Computed values

gaseous GaF2Br, name: bromodifluorogallium | binary-encounter-Bethe (BEB) theory on G0W0 levels//ωB97X-D3(BJ) (remark: this method missed its lab check) | maximum total EI cross section 8.52 Å²
gaseous Si(OMe)2(OtBu), name: (tert-butoxo)dimethoxosilicon | binary-encounter-Bethe (BEB) theory on Hartree-Fock orbitals with an ωB97M-V threshold (remark: this method missed its lab check) | maximum total EI cross section 22.7 Å²
gaseous Cu(acac)(CO), name: (acetylacetonato)(carbonyl)copper | binary-encounter-Bethe (BEB) theory on G0W0 levels//ωB97X-D3(BJ) (remark: not checked against measurements) | maximum total EI cross section 22.2 Å² | incident electron energy at maximum ionization cross section 90 eV
gaseous SeMeBr, name: bromo(methyl)selenium | binary-encounter-Bethe (BEB) theory on Hartree-Fock orbitals with an ωB97M-V threshold (remark: this method missed its lab check) | maximum total EI cross section 11.2 Å²
gaseous GeOI, name: iodooxogermanium | binary-encounter-Bethe (BEB) theory on Hartree-Fock orbitals with an ωB97M-V threshold (remark: this method missed its lab check; its ionization threshold is unsure) | maximum total EI cross section 9.30 Å²
gaseous HfHF, name: fluorohydridohafnium | binary-encounter-Bethe (BEB) theory on G0W0 levels//ωB97X-D3(BJ) (remark: not checked against measurements; spin-contaminated) | maximum total EI cross section 7.19 Å² | incident electron energy at maximum ionization cross section 64 eV
gaseous HfF(NH2), name: amidofluorohafnium | binary-encounter-Bethe (BEB) theory on G0W0 levels//ωB97X-D3(BJ) (remark: not checked against measurements; the spin-orbit correction may lower a closed shell slightly too much) | maximum total EI cross section 9.43 Å² | incident electron energy at maximum ionization cross section 69 eV
gaseous GaCl2(hfac), name: dichloro(hexafluoroacetylacetonato)gallium | binary-encounter-Bethe (BEB) theory on Hartree-Fock orbitals with an ωB97M-V threshold (remark: this method missed its lab check) | maximum total EI cross section 22.0 Å²
gaseous SiH2FI, name: fluoroiodosilane | binary-encounter-Bethe (BEB) theory on G0W0 levels//ωB97X-D3(BJ) (remark: this method missed its lab check) | maximum total EI cross section 9.76 Å²
gaseous AlCl(OiPr), name: chloro(isopropoxo)aluminium | binary-encounter-Bethe (BEB) theory on Hartree-Fock orbitals with an ωB97M-V threshold (remark: this method missed its lab check) | maximum total EI cross section 15.0 Å²
gaseous Ni(OH)2, name: dihydroxonickel | binary-encounter-Bethe (BEB) theory on G0W0 levels//ωB97X-D3(BJ) (remark: not checked against measurements) | maximum total EI cross section 7.74 Å² | incident electron energy at maximum ionization cross section 105 eV
gaseous BCl(OEt), name: chloro(ethoxo)boron | binary-encounter-Bethe (BEB) theory on G0W0 levels//ωB97X-D3(BJ) (remark: this method missed its lab check) | maximum total EI cross section 12.4 Å²
gaseous ScCl2(OEt), name: dichloro(ethoxo)scandium | binary-encounter-Bethe (BEB) theory on G0W0 levels//ωB97X-D3(BJ) (remark: not checked against measurements) | maximum total EI cross section 17.9 Å² | incident electron energy at maximum ionization cross section 74 eV
gaseous SiFBrI2, name: bromofluorodiiodosilane | binary-encounter-Bethe (BEB) theory on G0W0 levels//ωB97X-D3(BJ) (remark: this method missed its lab check) | maximum total EI cross section 18.1 Å²
gaseous La(SiH3)3, name: tris(silyl)lanthanum | binary-encounter-Bethe (BEB) theory on G0W0 levels//ωB97X-D3(BJ) (remark: not checked against measurements) | maximum total EI cross section 22.3 Å² | incident electron energy at maximum ionization cross section 54 eV
gaseous Sb(OH)3, name: trihydroxoantimony | binary-encounter-Bethe (BEB) theory on G0W0 levels//ωB97X-D3(BJ) (remark: this method missed its lab check) | maximum total EI cross section 10.1 Å²
gaseous MgCp(tBu), name: (tert-butyl)(cyclopentadienyl)magnesium | binary-encounter-Bethe (BEB) theory on Hartree-Fock orbitals with an ωB97M-V threshold (remark: this method missed its lab check) | maximum total EI cross section 24.7 Å²
gaseous Cu(NH2)2, name: diamidocopper | binary-encounter-Bethe (BEB) theory on G0W0 levels//ωB97X-D3(BJ) (remark: not checked against measurements) | maximum total EI cross section 9.66 Å² | incident electron energy at maximum ionization cross section 90 eV
gaseous Sb(CF3), name: (trifluoromethyl)antimony | binary-encounter-Bethe (BEB) theory on G0W0 levels//ωB97X-D3(BJ) (remark: this method missed its lab check) | maximum total EI cross section 9.25 Å²
gaseous SnCl2(OH)2, name: dichlorodihydroxotin | binary-encounter-Bethe (BEB) theory on Hartree-Fock orbitals with an ωB97M-V threshold (remark: this method missed its lab check) | maximum total EI cross section 12.0 Å²
gaseous BH(OEt), name: ethoxohydridoboron | binary-encounter-Bethe (BEB) theory on Hartree-Fock orbitals with an ωB97M-V threshold (remark: this method missed its lab check) | maximum total EI cross section 8.86 Å²
gaseous GeEtCl3, name: trichloro(ethyl)germane | binary-encounter-Bethe (BEB) theory on G0W0 levels//ωB97X-D3(BJ) (remark: this method missed its lab check) | maximum total EI cross section 18.9 Å²
gaseous NiF(dmamp), name: (1-dimethylamino-2-methyl-2-propoxo)fluoronickel | binary-encounter-Bethe (BEB) theory on G0W0 levels//ωB97X-D3(BJ) (remark: not checked against measurements) | maximum total EI cross section 24.6 Å² | incident electron energy at maximum ionization cross section 90 eV
gaseous AsHEt, name: ethylhydridoarsenic | binary-encounter-Bethe (BEB) theory on Hartree-Fock orbitals with an ωB97M-V threshold (remark: this method missed its lab check) | maximum total EI cross section 10.1 Å²
gaseous SbCl4, name: antimony tetrachloride | binary-encounter-Bethe (BEB) theory on G0W0 levels//ωB97X-D3(BJ) (remark: this method missed its lab check) | maximum total EI cross section 17.7 Å²
gaseous AlH3(OMe2), name: (dimethyl ether)trihydridoaluminium | binary-encounter-Bethe (BEB) theory on G0W0 levels//ωB97X-D3(BJ) (remark: this method missed its lab check) | maximum total EI cross section 12.0 Å²
gaseous Mg(EtCp)2, name: bis(ethylcyclopentadienyl)magnesium | binary-encounter-Bethe (BEB) theory on Hartree-Fock orbitals with an ωB97M-V threshold (remark: this method missed its lab check) | maximum total EI cross section 34.3 Å²
gaseous AsH2(NHMe), name: (methylamino)arsine | binary-encounter-Bethe (BEB) theory on G0W0 levels//ωB97X-D3(BJ) (remark: this method missed its lab check) | maximum total EI cross section 10.6 Å²
gaseous InMe(NiPr2), name: (diisopropylamido)(methyl)indium | binary-encounter-Bethe (BEB) theory on G0W0 levels//ωB97X-D3(BJ) (remark: this method missed its lab check) | maximum total EI cross section 28.9 Å²
gaseous Zn(OAc), name: (acetato)zinc | binary-encounter-Bethe (BEB) theory on G0W0 levels//ωB97X-D3(BJ) (remark: this method missed its lab check) | maximum total EI cross section 10.7 Å²
gaseous HfCl(OH)2, name: chlorodihydroxohafnium | binary-encounter-Bethe (BEB) theory on G0W0 levels//ωB97X-D3(BJ) (remark: not checked against measurements) | maximum total EI cross section 12.4 Å² | incident electron energy at maximum ionization cross section 74 eV
gaseous MoF5(NiPr2), name: (diisopropylamido)pentafluoromolybdenum | binary-encounter-Bethe (BEB) theory on G0W0 levels//ωB97X-D3(BJ) (remark: not checked against measurements) | maximum total EI cross section 28.3 Å² | incident electron energy at maximum ionization cross section 91 eV